Simulation summary

At the r2SCAN+rVV10 level, P on W's site in free-standing monolayer 2H-WS2 (remark: a lower bound, as the guest's own compounds aren't counted; not checked against measurements) shows a formation energy when neutral (W-rich, with P from black P) of 5.33 eV and a formation energy when neutral (S-rich, with P from black P) of 2.78 eV.

At the HSE06 level, La on Mo's site in free-standing monolayer 2H-MoSe2 (remark: not checked against measurements) shows a formation energy when neutral (from double-hcp La and bcc Mo) of 1.55 eV.

At the HSE06 level, N adatom on free-standing monolayer GaS (remark: the same atoms are lower as another defect; not checked against measurements) shows a formation energy when neutral (from N2 gas) of 3.67 eV.

According to HSE06, monolayer puckered GeS (free-standing) containing Al_Ge (remark: a lower bound, as the guest's own compounds aren't counted; not checked against measurements) has a formation energy when neutral (Ge-rich, with Al from fcc Al) of -0.72 eV and a formation energy when neutral (S-rich, with Al from fcc Al) of -1.17 eV.